LAK on r²SCAN geometries predicts that an O atom (bonded to 2 In and 2 Zn; 3.95 Å from the defect) at an O vacancy holding two H (charge 0; as two H on metals; the missing O was bonded to 2 In and 2 Zn; nearest metals In at 2.1 Å, Zn at 2.2 Å, Zn at 2.4 Å, In at 2.8 Å and Zn at 3.0 Å) in amorphous In-Zn oxide (In:Zn = 1:2) (remark: such values missed their lab check; a learned potential made the glass; includes a lasting rearrangement of the glass) has a ¹⁷O quadrupole coupling constant (C_Q) of 1.28 MHz.

r²SCAN gives an O atom (bonded to 2 In and 1 Ga; 2.43 Å from the defect) at an O vacancy holding two H (charge 0; as two H on metals; the missing O was bonded to 3 In and 1 Ga; nearest metals In at 2.1 Å, Ga at 2.2 Å, In at 2.4 Å, In at 2.4 Å and Ga at 3.7 Å) in amorphous In-Ga-Zn oxide (In:Ga:Zn = 3:2:1) (remark: such values missed their lab check; a learned potential made the glass) a ¹⁷O quadrupole coupling constant (C_Q) of 4.83 MHz and an electric-field-gradient (EFG) asymmetry η of 0.38.

LAK on r²SCAN geometries predicts that an O atom (bonded to 3 In; 2.82 Å from the defect) at an O vacancy holding one H (charge -1; as H on metal; the missing O was bonded to 2 In and 2 Zn; nearest metals Zn at 1.8 Å, In at 1.9 Å, In at 1.9 Å, Zn at 2.5 Å and Zn at 3.1 Å) in amorphous 5:1:6 indium-gallium-zinc oxide (remark: such values missed their lab check; a learned potential made the glass; the structure isn't a minimum in HSE06; metals trap two of the electrons, and in HSE06 such forms are almost never as stable as charge +1; the sign means little, as η is near 1) has a ¹⁷O quadrupole coupling constant (C_Q) of 2.93 MHz.

r²SCAN gives an O atom (bonded to 1 Ga and 2 Zn; 2.95 Å from the defect) at an O vacancy (charge 0; the missing O was bonded to 2 Ga and 1 Zn; nearest metals Ga at 1.2 Å, Ga at 1.5 Å, Zn at 2.7 Å, Ga at 3.5 Å and Zn at 3.6 Å) in non-crystalline Ga-Zn oxide of metal composition Ga:Zn = 2:1 (remark: such values missed their lab check; a learned potential made the glass; includes a lasting rearrangement of the glass) a ¹⁷O quadrupole coupling constant (C_Q) of 4.60 MHz and an electric-field-gradient (EFG) asymmetry η of 0.80.

HSE06 on r²SCAN geometries predicts that an O atom (bonded to 1 Ga and 3 Zn; 3.98 Å from the defect) at an O vacancy holding two H (charge 0; as two H on metals; the missing O was bonded to 2 Ga and 1 Zn; nearest metals Ga at 1.7 Å, Ga at 2.9 Å, Ga at 3.1 Å, Zn at 3.6 Å and Ga at 3.7 Å) in amorphous Ga-Zn oxide (Ga:Zn = 1:1) (remark: such values missed their lab check; a learned potential made the glass; includes a lasting rearrangement of the glass) has a ¹⁷O quadrupole coupling constant (C_Q) of 3.09 MHz.

HSE06 on r²SCAN geometries gives an O atom (bonded to 2 In and 1 Ga; 2.49 Å from the defect) at an O vacancy (charge +2; the missing O was bonded to 1 In and 2 Ga; nearest metals Ga at 2.0 Å, In at 2.1 Å, In at 2.8 Å, Ga at 3.0 Å and Ga at 3.1 Å) in a-InGaZnO4 model prepared by cooling at 270 K/ps (remark: such values missed their lab check; a learned potential made the glass) a ¹⁷O quadrupole coupling constant (C_Q) of 6.09 MHz.

HSE06 on r²SCAN geometries predicts that an O atom (bonded to 1 In, 1 Ga and 1 Zn; to 1 In, 1 Ga and 2 Zn without the defect; 3.36 Å from the defect) at interstitial H (charge -1; as H on metal; nearest metals Zn at 1.6 Å, Ga at 1.8 Å, Zn at 2.9 Å, Ga at 3.0 Å and Ga at 3.3 Å) in amorphous 1:1:2 indium-gallium-zinc oxide (remark: such values missed their lab check; a learned potential made the glass; usually not the lowest form at this charge; includes a lasting rearrangement of the glass) has a ¹⁷O quadrupole coupling constant (C_Q) of 4.30 MHz.

r²SCAN with semicore states gives an O atom (bonded to 3 In and 1 Zn at 1.99 to 2.37 Å) (the higher in coupling of 2 such) in non-crystalline In-Zn oxide of metal composition In:Zn = 5:1 (defect-free, quenched sample 6) (remark: such values missed their lab check; a learned potential made the glass; the sign means little, as η is near 1) a ¹⁷O quadrupole coupling constant (C_Q) of 3.26 MHz.

LAK on r²SCAN geometries predicts that an O atom (bonded to 1 Ga and 2 Zn at 1.85 to 1.98 Å) in non-crystalline Ga-Zn oxide of metal composition Ga:Zn = 1:5 (defect-free, quenched sample 6) (remark: such values missed their lab check; a learned potential made the glass) has a ¹⁷O quadrupole coupling constant (C_Q) of 4.02 MHz.

HSE06 on r²SCAN geometries gives an O atom (neighbours Ga at 1.92 Å (which has 5 O), Ga at 1.96 Å (5 O), Zn at 1.96 Å (4 O), Zn at 2.18 Å (4 O); 2.53 Å from the defect) at interstitial H (charge -1; as H on metal; nearest metals Zn at 1.7 Å, Ga at 1.7 Å, Zn at 2.8 Å, Ga at 3.1 Å and Ga at 3.1 Å) in non-crystalline Ga-Zn oxide of metal composition Ga:Zn = 5:1 (remark: such values missed their lab check; a learned potential made the glass; usually not the lowest form at this charge) a ¹⁷O quadrupole coupling constant (C_Q) of 2.73 MHz and an electric-field-gradient (EFG) asymmetry η of 0.32.

r²SCAN gives an O atom (bonded to 2 In and 1 Ga; 3.67 Å from the defect) at interstitial H (charge +1; as a hydroxyl; nearest metals Zn at 2.4 Å, In at 2.7 Å, In at 2.8 Å, Zn at 2.9 Å and Ga at 3.2 Å) in amorphous In-Ga-Zn oxide (In:Ga:Zn = 1:4:1) (remark: such values missed their lab check; a learned potential made the glass) a ¹⁷O quadrupole coupling constant (C_Q) of 3.45 MHz and an electric-field-gradient (EFG) asymmetry η of 0.19.

r²SCAN predicts that an O atom (bonded to 3 Ga; 2.86 Å from the defect) at an O vacancy (charge +2; the missing O was bonded to 3 Ga; nearest metals Ga at 1.9 Å, Ga at 2.1 Å, Ga at 2.4 Å, Ga at 3.1 Å and In at 3.3 Å) in non-crystalline In-Ga oxide of metal composition In:Ga = 1:2 (remark: such values missed their lab check; a learned potential made the glass) has a ¹⁷O quadrupole coupling constant (C_Q) of 5.88 MHz and an electric-field-gradient (EFG) asymmetry η of 0.38.

r²SCAN predicts that an O atom (bonded to 2 In and 2 Ga; 2.23 Å from the defect) at an O vacancy (charge +2; the missing O was bonded to 1 In and 2 Ga; nearest metals In at 2.2 Å, Ga at 2.4 Å, Ga at 2.8 Å, In at 2.9 Å and In at 3.4 Å) in amorphous In-Ga oxide (In:Ga = 1:1) (remark: such values missed their lab check; a learned potential made the glass; includes a lasting rearrangement of the glass) has a ¹⁷O quadrupole coupling constant (C_Q) of -2.63 MHz and an electric-field-gradient (EFG) asymmetry η of 0.77.

r²SCAN predicts that an O atom (bonded to 3 Ga; 2.71 Å from the defect) at interstitial H (charge -1; as H on metal; nearest metals Ga at 1.5 Å, Ga at 2.2 Å, Ga at 2.7 Å, Ga at 2.8 Å and Ga at 2.9 Å) in amorphous form of Ga2O3 (remark: such values missed their lab check; a learned potential made the glass; usually not the lowest form at this charge) has a ¹⁷O quadrupole coupling constant (C_Q) of 4.96 MHz and an electric-field-gradient (EFG) asymmetry η of 0.20.

r²SCAN predicts that an O atom (neighbours Zn at 2.01 Å (which has 4 O), In at 2.13 Å (5 O), In at 2.16 Å (5 O), In at 2.23 Å (5 O); 2.6 Å from the defect) at an O vacancy holding two H (charge 0; as two H on metals; the missing O was bonded to 3 In and 1 Zn; nearest metals In at 2.0 Å, In at 2.1 Å, Zn at 2.5 Å, In at 2.6 Å and Zn at 3.2 Å) in amorphous In-Ga-Zn oxide (In:Ga:Zn = 2:1:3) (remark: such values missed their lab check; a learned potential made the glass) has a ¹⁷O quadrupole coupling constant (C_Q) of -3.39 MHz and an electric-field-gradient (EFG) asymmetry η of 0.33.

r²SCAN with semicore states predicts that an O atom (bonded to 1 In and 2 Ga at 1.88 to 2.11 Å) in non-crystalline In-Ga oxide of metal composition In:Ga = 2:1 (defect-free, quenched sample 3) (remark: such values missed their lab check; a learned potential made the glass) has a ¹⁷O quadrupole coupling constant (C_Q) of 4.54 MHz.